DFT results

At the DFT (r2SCAN) level, LuV2Si2C [P4/mmm] shows a formation energy of -0.62 eV per atom.

At the DFT (r2SCAN) level, Tl5BiO4 [No. 2] shows a formation energy of -0.79 eV per atom.

According to DFT (r2SCAN), Be3P4O13 [No. 1] has a formation energy of -2.55 eV per atom.

According to r2SCAN+U, La2MnGeO6 [No. 201] has a formation energy of -2.93 eV per atom.

According to DFT (r2SCAN), A15 Ta3Au [Pm-3n] has a formation energy of -0.06 eV per atom.

According to r2SCAN+rVV10, AcTh2PS4 [No. 19] has a formation energy of -2.24 eV per atom.

At the optB86b-vdW level, CdThSnBr8 [No. 82] shows a formation energy of -1.20 eV per atom.

At the r2SCAN+rVV10 level, VOBr2 [C2] shows a formation energy of -1.65 eV per atom.

At the DFT (r2SCAN) level, AcHfF7 [No. 11] shows a formation energy of -4.30 eV per atom.

At the DFT (r2SCAN) level, ZrTiN2 [No. 166] shows a formation energy of -1.89 eV per atom.

At the DFT (r2SCAN) level, Li2PtIn [F-43m] shows a formation energy of -0.63 eV per atom.

According to DFT-PBE, ThPtAs [No. 194] has a formation energy of -1.19 eV per atom.